Calculated properties

compound; system; functional; remark; result
Si; substitutional C dopant complexed with H in an interstitial position, charge +1, C3v symmetry, local vibrational mode: the highest of 4, mainly a stretch of C-H; r2SCAN meta-GGA; -; "harmonic frequency 2658 cm^-1; ω_harm (64-site cell) 2701 cm^-1; harmonic frequency with the defect's H replaced by D 1952 cm^-1; harmonic vibrational wavenumber after ¹²C → ¹³C isotopic substitution of the defect's C 2650 cm^-1"
amorphous SiO2 surface with 4.1 OH groups per nm²; band of the umbrella of CH3 bonded to N (3 modes per cell) at the reacting site after the step O-H* + Hf(NEtMe)4 → O-Hf(NEtMe)3* + HNEtMe, cell covering 1.5 square nanometres; r²SCAN+rVV10; "such values missed their lab check in r2SCAN+rVV10; one small patch, and a learned potential made the glass; the product may have lower forms"; intensity-weighted ⟨ν̃_harm⟩ 1442 cm^-1